The Pd<sub>Cr</sub> defect (6-fold site) in C14 TiCr<sub>2</sub> (#194) (1-in-24 replacement) was studied in r²SCAN+rVV10, where its substitutional energy equals -0.34 eV. The (001) surface plane of Ir1 Sc1 Y1 (#62) (slab thickness = 17.1 Å) was studied in HSEsol, where its D(E) averaged from about 0.2 eV below to about 0.2 eV above E<sub>F</sub> equals 0.647 states/eV per atom. The (10-10) surface plane of Au1 Co3 Sn2 (#164) (slab thickness = 14.9 Å) was studied in DFT (PBEsol), where its D(E) averaged from about 0.2 eV below to about 0.2 eV above E<sub>F</sub> equals 0.923 states/eV per atom, its electron spin polarization in an energy window around E<sub>F</sub> equals -31.48 % and its largest local spin magnetic moment μ<sub>spin</sub> equals 1.384 μ_B. The neutral Ge<sub>Sn</sub> defect in Ge3 Si1 Sn2 (#119) (30-atom supercell) was studied in DFT (PBEsol), where its D(E) averaged from about 0.4 eV below to about 0.4 eV above E<sub>F</sub> equals 0.070 states/eV per atom. The (110) surface plane of P1 Pd3 Pt1 (#12) (slab thickness = 10.6 Å) was studied in rev-vdW-DF2, where its D(E) averaged from about 0.2 eV below to about 0.2 eV above E<sub>F</sub> equals 0.559 states/eV per atom. The (001) surface plane of inverse trirutile Cr<sub>2</sub>TeO<sub>6</sub> (slab thickness = 13.7 Å) was studied in DFT (PBEsol), where its E<sub>vac</sub> − E<sub>F</sub> equals 6.52 eV. Mn substituting for Sb (site 4 of 4) in Sb4Te3 (C2/m) (1 in 24) was studied in PET-OMat-S (machine-learned potential) (remark: doubtful: it includes the strain energy of another functional's geometry), where its substitutional energy equals -0.09 eV. The Pd<sub>Hf</sub> defect in 1T-HfTe<sub>2</sub> (#164) (1-in-9 replacement) was studied in PET-OMat-S (machine-learned potential) (remark: doubtful: it includes the strain energy of another functional's geometry), where its substitutional energy equals 2.27 eV. Within r2SCAN meta-GGA, Fe substituting for Si in Ba2MgSi2O7 (C2/c) (1 in 8) is found to have a total magnetic moment per cell of 4 μ_B and a largest local spin magnetic moment μ<sub>spin</sub> of 2.962 μ_B. Within HSE06 hybrid DFT, the (110) surface plane of ordered Cd<sub>0.75</sub>Hg<sub>0.25</sub>O (#31) (slab thickness = 9.6 Å) is found to have a conduction band minimum below the vacuum level of 5.15 eV. Within PET-MAD-S 1.6 (machine-learned potential), the (010) surface plane of Hg1 Pb5 Te6 (#12) (slab thickness = 13.5 Å) is found to have a surface formation energy of 0.23 J m-2. The (110) surface of MnP-type ZrTe (Pnma) (8.3 Å film) was studied in HSE06 hybrid DFT (remark: doubtful: it includes the strain energy of another functional's geometry), where its surface formation energy equals 1.18 J m-2. Within DFT (PBEsol), ZrNbO4F (C2/m) (remark: doubtful) is found to have an electron effective mass of 1.13 m_0. The (110) surface plane of Al5 Co4 Ir1 (#123) (slab thickness = 4.1 Å) was studied in r2SCAN meta-GGA, where its D(E) averaged from about 0.2 eV below to about 0.2 eV above E<sub>F</sub> equals 0.965 states/eV per atom. La2Ag3CuAl4 (P-4m2) was studied in HSE12s, where its K<sub>0</sub> equals 77 GPa. Within HSE06 hybrid DFT, the (001) surface plane of Cs2 F4 Hg1 (#139) (slab thickness = 14.2 Å) is found to have a conduction band minimum below the vacuum level of 2.18 eV. A neutral O vacancy in TaOCl2Br (C2/m) (30-atom cell) was studied in HSE06+D3(BJ), where its calculated maximum gap around the Fermi energy equals 1.965 eV, its calculated HOMO-LUMO gap equals 0.950 eV, its total magnetic moment per cell equals 2 μ_B and its largest local spin magnetic moment μ<sub>spin</sub> equals 0.264 μ_B. Within MS2, HfCo4Ga3 (P4/mmm) is found to have a V/N of 12.4 Å3/atom. The Cd<sub>Ga</sub> defect (next to 2 As, 1 P and 1 Sb) in As3 Ga6 P1 Sb2 (#5) (1-in-24 replacement) was studied in r2SCAN meta-GGA, where its cell length a equals 5.807 Å, its b equals 17.37 Å, its c-axis length equals 5.797 Å, its mean distance between the dopant and its 4 nearest neighbours equals 2.623 Å and its volume change per atom equals 0.730 %. The (010) surface plane of O4 Sr2 Zr1 (#55) (slab thickness = 5.1 Å) was studied in DFT (PBEsol), where its conduction band minimum below the vacuum level equals 1.46 eV. Al4 Co1 Cu1 Ni2 (#166) was studied in HSE06 hybrid DFT, where its D(E) averaged from about 0.4 eV below to about 0.4 eV above E<sub>F</sub> equals 0.261 states/eV per atom. Within WC, the neutral He<sub>i</sub> defect in Ba1 Mn1 O6 W1 (#149) (27-atom supercell) is found to have a total magnetic moment per cell of 9 μ_B and a largest local spin magnetic moment μ<sub>spin</sub> of 2.670 μ_B. Within HSE06 hybrid DFT, the (100) surface plane of Cr1 Hf2 N4 Ti1 (#119) (slab thickness = 6.6 Å) is found to have a D(E) averaged from about 0.2 eV below to about 0.2 eV above E<sub>F</sub> of 0.151 states/eV per atom and a largest local spin magnetic moment μ<sub>spin</sub> of 3.241 μ_B. Within HISS, the Mo<sub>Ti</sub> defect in In1 Pt9 Ti2 (#123) (1-in-4 replacement) is found to have a D(E) averaged from about 0.4 eV below to about 0.4 eV above E<sub>F</sub> of 0.284 states/eV per atom, an electron spin polarization in an energy window around E<sub>F</sub> of 12.60 %, a total magnetic moment per cell of 1.141 μ_B and a largest local spin magnetic moment μ<sub>spin</sub> of 1.084 μ_B. Within HSE12, the (11-20) surface plane of Bi1 H1 Sr1 Zn1 (#156) (slab thickness = 9.0 Å) is found to have a conduction band minimum below the vacuum level of 2.54 eV. Within DFT (PBEsol), Fe1 Mn1 Ni7 Pt2 (#8) is found to have a D(E) averaged from about 0.4 eV below to about 0.4 eV above E<sub>F</sub> of 1.289 states/eV per atom, an electron spin polarization in an energy window around E<sub>F</sub> of -28.68 %, a largest local spin magnetic moment μ<sub>spin</sub> of 3.135 μ_B and a Mn<sub>2</sub>Pt<sub>2</sub>Ni<sub>7</sub>–Fe<sub>2</sub>Pt<sub>2</sub>Ni<sub>7</sub> mixing energy (C2/m endmembers as reference) of 2.579 meV per atom. Within r²SCAN+SOC, the Al<sub>In</sub> defect in Au1 C2 In1 Ti4 (#187) (1-in-4 replacement) is found to have a substitutional energy of 0.01 eV. The (010) surface plane of F1 Lu1 O3 Se1 (#11) (slab thickness = 3.4 Å) was studied in HISS, where its ionisation energy equals 7.77 eV. Within TM, the Mn<sub>Cu</sub> defect in Ag5 Cu1 (#164) (1-in-4 replacement) (remark: doubtful: it includes the strain energy of another functional's geometry) is found to have a substitutional energy of 0.21 eV. Within HISS, the (11-20) surface of LiSbO3 (R-3c) (5.2 Å film) is found to have a conduction band minimum below the vacuum level of 4.91 eV. The (110) surface plane of Hf2 Nb2 Zn1 (#139) (slab thickness = 9.4 Å) was studied in r2SCAN meta-GGA, where its E<sub>vac</sub> − E<sub>F</sub> equals 4.50 eV. A (001) film of Cr1 W1 (~12 Å thick, outermost W replaced by V) was studied in DFT-LDA, where its E<sub>vac</sub> − E<sub>F</sub> equals 3.87 eV.